Crystal; Space group; System; experiment; Theory; Remark; Result
diamond cubic elemental silicon; Fd3̄m, cubic; Sb_Si–Cᵢ, charge 0, Cs symmetry, local vibrational mode: the highest of 3; -; DFT-r2SCAN; -; "kinetic energy distribution (KED) fraction for the C atom in the defect 0.82; squared amplitude of the normalised mass-weighted eigenvector on a Si atom 1.77 Å from the defect C, larger of 2 such values 0.08; fractional contribution to the mode kinetic energy from a Si neighbour 1.80 Å away from the C of the defect 0.08; kinetic energy fraction of the mode localized on the smaller contributor of the 2 Si neighbors at 1.77 Å from the defect C 0.02; angle between ⟨110⟩ and the displacement of the defect C atom 12 degrees"
gas-phase dissociative ionization e⁻ + SnMe3(NCO) → SnMe2(NCO) + CH3⁺ + 2 e⁻; -; -; -; r2SCAN-D4//ωB97X-D3(BJ); not checked against measurements; reaction threshold energy from thermochemistry at 0 K 12.80 eV
amorphous SiO2; -; one N2 molecule, at one cell's bottleneck, in a ring of 7 Si and 7 O atoms, centred 2.23 Å from the nearest atom of the undisturbed glass, closest contact N to O 2.54 Å, at the transition state; -; r2SCAN+rVV10; a learned potential made the glass; "maximum guest harmonic frequency in the frozen-host approximation 2490 cm^-1; harmonic vibrational frequency of the guest's 2nd highest mode with the glass atoms frozen 270 cm^-1; harmonic vibrational frequency of the guest's 3rd highest mode with the glass atoms frozen 240 cm^-1; harmonic wavenumber ν̃ of the 4th highest guest mode in a rigid glass matrix 200 cm^-1; harmonic wavenumber ν̃ of the 5th highest guest mode in a rigid glass matrix 180 cm^-1"
gas-phase reaction RuCp(dmpd) → Ru(dmpd) + Cp; -; dmpd: 2,4-dimethylpentadienyl; -; r2SCAN-D4//PBE0-D3(BJ); not checked against measurements; bond dissociation enthalpy at 298 K 507.6 kJ/mol
CH₃CHCHC* → CH₂CHCHC* + H* on Ru(0001); -; -; -; rev-vdW-DF2; this method missed its lab check; Ea from the adsorbed reactant 0.35 eV
surface-chlorinated monoclinic HfO₂(1̄11) (Cl coverage: 9.2 atoms/nm²); -; reaction Hf(HCOO)2* + 2 Cl* → Hf vacancy + HfCl2(HCOO)2(g) at a top Hf atom (originally bonded to 4 O and 3 Cl), 1.31 nm² cell; -; rev-vdW-DF2//r2SCAN+rVV10; "not checked against measurements; includes the strain of a crowded layer; may include a rearrangement of the surface"; E_des(etch product) 2.64 eV
β-gallium sesquioxide; C2/m, monoclinic; Cᵢ, net spin 1 μB at charge +3 and 0 μB at charge +2, in a metastable form at charge +2; -; HISS; "one charge is never the lowest (negative U); a lower electronic state was found; such values missed their lab check"; "Franck–Condon shift dFC in charge state +3, from the geometry of charge state +2 2.40 eV; Franck–Condon shift dFC in charge state +2, from the geometry of charge state +3 2.47 eV"
beta-trisilicon tetranitride; P6₃/m, hexagonal; Al_Si–Oᵢ, charge +1, spin 1, about C1 symmetry, nucleus: Al with 4 N at 1.79 to 1.95 Å and 1 O at 1.92 Å, part of the defect, 1.88 Å from the atom with the most spin; -; DFT-HSE06; the isotropic part lacks core polarization; "a_iso(²⁷Al) -23.6 MHz; axial hyperfine coupling constant b of ²⁷Al with A∥ = a + 2b -0.18 MHz"
amorphous In-Ga-Zn oxide (In:Ga:Zn = 1:2:1); -; "O atom (bonded to 3 Ga; to 1 In and 3 Ga without the defect; 3.79 Å from the defect) at interstitial H (charge +1; as a hydroxyl; nearest metals Ga at 2.5 Å, Ga at 2.5 Å, In at 2.6 Å, Ga at 2.9 Å and Ga at 3.3 Å)"; -; DFT-r2SCAN; "such values missed their lab check; a learned potential made the glass"; "C_Q(¹⁷O) 4.34 MHz; asymmetry parameter η of the electric field gradient tensor 0.40"
gas-phase reaction InEt2(hmds) + NH3 → InEt2(NH2) + SiMe3(NHSiMe3); -; hmds: bis(trimethylsilyl)amido; -; ωB97M-V//PBE0-D3(BJ); not checked against measurements; "enthalpy of reaction at 298 K 25.5 kJ/mol; G(products) − G(reactants) at 298 K and 1 bar 12 kJ/mol; G(products) − G(reactants) at 500 K and 1 bar 1 kJ/mol; G(products) − G(reactants) at 700 K and 1 bar -12 kJ/mol"
adsorbate-free Cu (111) facet; -; "surface Cu atom (bonded to 9 Cu, and to P of the adsorbate; 0.1 Å above the adsorbate-free surface's top heavy atom) beside intact adsorbed PCl3, coverage 1.14 per nm²"; -; r2SCAN ΔSCF on r2SCAN+rVV10 geometries; "its lab check passed, but had no case like this; at best metastable, as a reacted form is lower"; "EB(Cu 2p3/2) (EF = 0, calibrated to one experimental line) 933.31 eV; copper 2p3/2 core-electron binding energy shift (ΔCEBE) from the same level in the substrate 0.51 eV; ΔBE_initial(Cu 2p3/2) vs. substrate peak 0.71 eV; final-state component of the Cu 2p3/2 CLS (referenced to the substrate line) -0.20 eV"
Mo; Im-3m; (310) surface, unreconstructed, vicinal to (110); Mo (Im-3m): mean surface energy 1.96 J/m² (at melting point); RPBE on rescaled PBEsol geometries; not checked against measurements; surface formation energy 2.93 J m-2
gas-phase reaction Rh(EtCp)(cod) → RhH(cod) + cyclo[C(CHCH3)CHCHCHCH]; -; cod: 1,5-cyclooctadiene; -; CCSD(T)//PBE0-D3(BJ); not checked against measurements; enthalpy of reaction at 298 K 332.7 kJ/mol
amorphous InGaZnO4; -; "O atom (bonded to 2 In, 1 Ga and 1 Zn; 2.55 Å from the defect) at interstitial H (charge +1; as a hydroxyl; nearest metals Zn at 2.2 Å, In at 2.6 Å, Ga at 2.7 Å, In at 2.8 Å and Ga at 2.9 Å)"; -; LAK on r2SCAN geometries; "such values missed their lab check; a learned potential made the glass"; C_Q(¹⁷O) -3.19 MHz
NiSi₂ (nickel disilicide); Fm3̄m, cubic; substitutional N (N_Si) in the off-centre configuration; -; DFT-PBEsol; "not checked against measurements; the real crystal may never be dilute in its defects; a host atom left its site as it relaxed"; "defect formation energy relative to the lowest-energy N site at the Ni-rich limit where a native defect becomes spontaneous 0.48 eV; defect formation energy relative to the lowest-energy N site at the Si-rich limit where a native defect becomes spontaneous 2.34 eV; formation energy relative to the most stable N site, at the midpoint of the chemical potential range 1.27 eV"
CH₂CH₂I* → CH₂CHI* + H* on Ir(111); -; -; -; r2SCAN+rVV10//rev-vdW-DF2; not checked against measurements; ΔE of reaction with adsorbates at infinite separation 0.01 eV
bulk Cu2O; Pn-3m; etch reaction 1/2 Cu2O(s) + Hacnac(g) → Cu(acnac)(g) + 0.5 H2O(g) (acnac = 4-iminopent-2-en-2-olate); -; HSE06-D3(BJ)//r2SCAN+rVV10; only r2SCAN+rVV10 has a lab check's verdict; total reaction energy per atom removed 1.80 eV
BaCuP; P6₃/mmc, hexagonal; r2SCAN structure; -; r2SCAN + SOC + Boltzmann transport with a constant mean free path; "the same calculation in r2SCAN missed its lab check; the mean Hall coefficient's sign depends on the scattering that is assumed; so anisotropic that a polycrystal's value can lie far from the mean"; "effective carrier density derived from the magnitude of the averaged Hall coefficient at 295 K 0.292 ×10²² cm⁻³; Hall-effect mobility at 295 K per nm of carrier mean free path 2.01 cm²/(V s)"
EI fragmentation CoCl₂(NH₃) + e⁻ → [NH₃]⁺ + CoCl₂ + 2e⁻ (gas phase); -; -; -; ωB97M-V//ωB97X-D3(BJ); not checked against measurements; reaction threshold energy from thermochemistry at 0 K 11.19 eV
gaseous InMe2(OSiMe3); -; -; -; PBE0-D3(BJ); -; "In-C bond length (central atom to ligand) 2.142 angstrom; In-O bond length (central atom to ligand) 2.006 angstrom; partial charge on the central In from IAO population analysis 1.12 e; central-atom In charge from Bader charge analysis 1.41 e"
(100)-(2×1) Si₀.₅Ge₀.₅ with a single H on each dimer atom, having adsorbed 0.8 HCl per nm²; -; 1.23 nm² cell; -; RPBE//r2SCAN+rVV10; "a rebuilt layer, which a real surface needn't reach; one random arrangement of the alloy; r2SCAN+rVV10 missed its lab check on level shifts"; ΔV_vac relative to the unmodified surface, referenced to the bulk-like potential in the slab interior 0.18 eV
gas-phase reaction ReI6 → ReI5 + I; -; -; -; r2SCAN-D4//PBE0-D3(BJ); "the functionals disagree widely; a species has a lower, rearranged form"; bond dissociation enthalpy at 298 K 45.8 kJ/mol
amorphous In-Ga-Zn oxide (In:Ga:Zn = 1:3:6); -; "O atom (bonded to 1 Ga and 3 Zn; 3.79 Å from the defect) at interstitial H (charge -1; as a hydroxyl; nearest metals Ga at 2.4 Å, Zn at 2.6 Å, In at 2.7 Å, In at 2.7 Å and Zn at 3.0 Å)"; -; DFT-r2SCAN; "such values missed their lab check; a learned potential made the glass; metals trap two of the electrons, and in HSE06 such forms are almost never as stable as charge +1"; "C_Q(¹⁷O) -2.65 MHz; asymmetry parameter η of the electric field gradient tensor 0.36"
Ge; Fd-3m; in biaxial tension in (111), equal strains in the plane, free along its normal; -; DFT-r2SCAN; -; "dilatation (V − V0)/V0 at ε_biaxial = 0.8% 1.3 %; dilatation (V − V0)/V0 at ε_biaxial = 2% 3.4 %; dilatation (V − V0)/V0 at ε_biaxial = 4% 6.8 %; dilatation (V − V0)/V0 at ε_biaxial = 6% 10.2 %; dilatation (V − V0)/V0 at ε_biaxial = 8% 13.6 %; dilatation (V − V0)/V0 at ε_biaxial = 10% 17.3 %"
second transition state for Si–C bond cleavage in Si(NH₂)₃-CH₂SiH₃ (SiCN cluster model) by HF in aqueous solution; -; "3 further explicit waters, etchant at 1 mol/L, associative path; at this point: Si-O forms and H transfer"; -; ωB97M-V/SMD//B3LYP-D4; -; "Si–C(leaving group) Wiberg bond index 0.75; q_IAO(central Si) 1.70 e; q_IAO(leaving C) -1.10 e; bond order (Wiberg) of the nascent Si–O bond 0.14"
AlN(101̄0) fully covered with Al–NH₂ and N–H groups (one adsorbate per top-layer Al or N); -; "band of the umbrella of CH3 bonded to C (mixed with the wag of CH2 bonded to C and N; 4 modes per cell) at the reacting site after the step N-H* + Hf(NEtMe)4 → N-Hf(NEtMe)3* + HNEtMe, 0.9 nm² cell"; -; r2SCAN+rVV10; "noisy force constants; the product may have lower forms"; "harmonic wave number of the lowest-energy mode in the band 1371 cm^-1; harmonic wavenumber of the highest mode in the band 1391 cm^-1"
gas-phase dissociative ionization e⁻ + SiI(NMe2) → SiI + NMe2⁺ + 2 e⁻; -; -; -; PBE0-D3(BJ)//ωB97X-D3(BJ); "not checked against measurements; a ground state's spin is unsure; the ion is taken intact, though it has a lower isomer"; reaction threshold energy from thermochemistry at 0 K 12.45 eV
gaseous GaF2(C2H5); -; -; -; HSE06-D3(BJ)//r2SCAN+rVV10; only r2SCAN+rVV10 has a lab check's verdict; dimerisation energy per dimer, negative if bound -1.71 eV
monoclinic zirconium(IV) oxide; P2₁/c, monoclinic; Hᵢ, net spin 0 μB at charge +1 and 1 μB at charge 0; -; DFT-HSE06; "one charge is never the lowest (negative U); such values missed their lab check"; "Franck–Condon shift dFC in charge state +1, from the geometry of charge state 0 0.87 eV; Huang–Rhys factor for lattice relaxation after the charge-state change 0 → +1, evaluated in charge state +1 17; effective vibrational quantum ħΩ at charge +1 along the generalized coordinate Q between charge states +1 and 0 43 meV; effective vibrational quantum ħΩ at charge 0 along the generalized coordinate Q between charge states +1 and 0 38 meV"
bixbyite diindium trioxide; -; F_O–Fᵢ, charge 0, atom: F with 3 In at 2.11 to 2.27 Å, 1 F at 2.38 Å and 2 O at 2.63 to 2.70 Å, part of the defect; -; r2SCAN ΔSCF; such values missed their lab check, which had only other elements; "F 1s core-level shift with respect to F_O in the +1 charge state -0.74 eV; F 1s BE shift due to initial-state effects, relative to the F-on-O defect at q = +1 -0.95 eV; final-state contribution to the F 1s core-level shift relative to F on the O site in charge state +1 0.21 eV"
aqueous cleavage of the Sn-O bond of Sn(OH)3-OSn(OH)2CH3 (a cluster model of a tin-oxo resist) by H2O2 (keeping its O-O bond); -; 3 further explicit waters, etchant at 1 mol/L, a path on which the metal first binds the new group; -; PBE0-D3(BJ)/SMD//B3LYP-D4; "this method missed its lab check; in ωB97M-V/SMD it lies below a neighboring minimum, so is no barrier from that side; includes the metal's uptake of water; the metal may hold too few waters; forms with a further bridge, which can be much lower, were left out"; relative Gibbs energy of TS3 (Sn-O scission, 25 °C, separated reactants = 0) 5.1 kJ/mol
a-HfO₂/a-SiO₂ interface with a nearby oxygen vacancy; -; 5.4 Å into the amorphous SiO2 from interface 1, total charge 0, reaction: Si-Si + H2 → Si-H + H-Si; -; HISS; "one path at one site in one model; not checked against measurements"; ΔE‡ (forward) 3.51 eV